Within PBEsol, ZrIr (space group Pnma) is found to have a net magnetic moment of 0.00 μB/atom. Within r²SCAN, the hafnium titanium nitride Hf$_3$Ti$_2$N$_6$ (space group P6$_3$/mmc) is found to have a net magnetic moment of 0.00 μB/atom. Within r²SCAN, the zirconium gallium nitride Zr$_3$Ga$_2$N$_2$ (space group P-3m1) is found to have a net magnetic moment of 0.00 μB/atom. the indium sulfide In$_2$S (space group R-3m) was studied in r2SCAN+rVV10, where its net magnetic moment equals 0.00 μB/atom.